According to r2SCAN-D4//PBE0-D3(BJ), the gas-phase reaction GaHMe2 → GaMe2 + H (remark: not checked against measurements) has a bond dissociation energy at 298 K (as an enthalpy) of 327.2 kJ mol⁻¹. According to PBEsol on HSE06 geometries, a C_O center in α-Al2O3 (charge -1, spin 1/2, about C2 symmetry, nucleus: Al with 5 O at 1.87 to 2.10 Å and 1 C at 1.96 Å, 1.96 Å from the atom with the most spin, mean of 2 alike) (remark: the isotropic part lacks core polarization) has a ²⁷Al Fermi contact coupling A_iso of 57.3 MHz and a ²⁷Al anisotropic hyperfine constant b (A∥ = a + 2b) of 6.04 MHz.